Compound & Space group & Theory & Remark & Result \\
\hline
Pd2Pt6B & Fm-3m & DFT (r2SCAN) & - & absorption of a small sphere in water (400 to 700 nm) 18 μm²/μm³; absorption of a small sphere in water (700 to 1350 nm) 2.9 μm²/μm³ \\
CaFeCuC & P4/nmm, #129 & DFT (r2SCAN) & - & plasma frequency 2.65 eV; rms Fermi velocity 2.84 ×10⁵ m/s; resistivity times mean free path 21.7 ×10⁻¹⁶ Ω m²; lowest plasma frequency 1.37 eV; highest plasma frequency 3.09 eV; resistivity times mean free path along best axis 16.1 ×10⁻¹⁶ Ω m² \\
ScZrCo2 & P4/mmm, #123 & DFT (r2SCAN) & - & absorption of a small sphere in water (400 to 700 nm) 10 μm²/μm³; absorption of a small sphere in water (700 to 1350 nm) 7.0 μm²/μm³ \\
LaRu4B4 & P4_2/n, #86 & DFT (r2SCAN) & - & permittivity at 633 nm (ε1) 12; permittivity at 633 nm (ε2) 24 \\
FePd2Pt2 & I4/mmm, #139 & DFT (r2SCAN) & - & reflectance (450 nm) 65 %; reflectance (550 nm) 71 %; reflectance (633 nm) 73 %; reflectance (650 nm) 74 % \\
CuC2S2O6F6 & P-1, #2 & r2SCAN+rVV10 shifted to the HSE06 gap & - & refractive index at long wavelengths 1.54; electronic permittivity 2.37; refractive index at 589 nm 1.55; birefringence at long wavelengths 0.084; birefringence at 589 nm 0.093; Abbe number 54 \\
Sr2PdSn8 & P4/mmm, #123 & DFT (r2SCAN) & metallic, and in good metals electrons carry most of the heat & bulk over shear modulus 2.18; longitudinal sound speed 3.47 km/s; transverse sound speed 1.85 km/s; mean sound speed 2.07 km/s; Debye temperature 206 K; minimum lattice thermal conductivity 0.44 W/(m K) \\
Li3FeN2 & Ibam & DFT (r2SCAN) & - & field gradient Vzz (Fe) -4.08 ×10²¹ V/m²; field gradient's asymmetry (Fe) 0.03; field gradient Vzz (N) -1.97 ×10²¹ V/m²; field gradient's asymmetry (N) 0.23; quadrupole coupling size (N) 0.973 MHz; highest NQR line (N) 0.786 MHz \\
Ba3Sr3Au4 & Amm2 & DFT (r2SCAN) & metallic, and in good metals electrons carry most of the heat & bulk over shear modulus 2.49; longitudinal sound speed 2.53 km/s; transverse sound speed 1.29 km/s; mean sound speed 1.45 km/s; Debye temperature 132 K; minimum lattice thermal conductivity 0.27 W/(m K) \\
AmV2(P2O7)2 & P-1, #2 & r2SCAN+U & - & site moments (Am) 6.01 μB \\
La2Ir4AuSb3 & P-4m2, #115 & DFT (r2SCAN) & - & interband ε2 (3 eV) 12; interband ε2 (5 eV) 8.6 \\
Pa2CCl2 & R-3m & hybrid DFT (HSE06) & - & computed band gap with spin-orbit coupling 0.00 eV \\
In5Ga2Bi4 & P-1 & r2SCAN+rVV10 & - & formation energy 0.07 eV per atom \\
Sr4AuZn3 & Pmm2, #25 & DFT (r2SCAN) & - & volume 30.9 Å³ per atom \\
K6PuBr8 & R-3, #148 & r2SCAN+rVV10 & - & energy above hull 43 meV/atom; cohesive energy 3.31 eV/atom; density 3.58 g/cm³; formation energy with spin-orbit coupling -1.877 eV/atom \\
Hf3Au4Sn4 & I-42m, #121 & hybrid DFT (HSE06) & - & computed band gap 0.56 eV \\
Er3ONS2 & C2/m, #12 & DFT (r2SCAN) & - & volume 18.7 Å³ per atom \\
KYCdSe3 & Cmcm, #63 & DFT (r2SCAN) & - & r2SCAN gap without the coupling 2.59 eV \\
tunisite (NaCa2Al4(CO3)4(OH)8Cl) & - & r2SCAN+rVV10 & - & computed least direct gap slope with log volume -4.55 eV; hydrostatic bulk modulus 78.2 GPa \\
WFeRuZn & F-43m & DFT (r2SCAN) & - & states at the Fermi level 0.56 per eV per atom \\
ZrV5P3 & P2_1/m, #11 & DFT (r2SCAN) & - & mean Bader charge (Zr) 1.57 e; mean Bader charge (V) 0.77 e; mean Bader charge (P) -1.81 e \\
YTiO3F & C2/m & DFT (r2SCAN) & - & elastic constant (C46) -12.8 GPa \\
PtAuGe3 & C2/m, #12 & DFT (r2SCAN) & - & colour CIELAB (L*) 82; colour CIELAB (a*) 0.00; colour CIELAB (b*) 1; colour CIELAB (C*) 1 \\
SrSiN2 & I-42d, #122 & DFT (r2SCAN) & - & gap slope with pressure 10.5 meV/GPa; computed gap slope with log volume -1.45 eV; computed least direct gap slope with log volume 1.25 eV; hydrostatic bulk modulus 138 GPa \\